Simulation summary

Crystal & Case & Functional & Remark & Reaction enthalpy ΔHr (298 K) [kJ/mol] \\
\hline
gas-phase reaction of NbF₅ with (CH₃)₃CNH₂ to form Nb((CH₃)₃CNH)F₄ by proton transfer and HF elimination & - & PBE0-D3(BJ)//ωB97X-D3(BJ) & the same calculation in ωB97M-V missed its lab check on transition metals' reaction enthalpies & 43.0 \\
gas-phase ligand exchange Rh(C2H4)2(acac) + Al(CH3)3 → Rh(C2H4)2(CH3) + Al(acac)(CH3)2 & acac: acetylacetonate & PBE0-D3(BJ)//ωB97X-D3(BJ) & not checked against measurements & -90.1 \\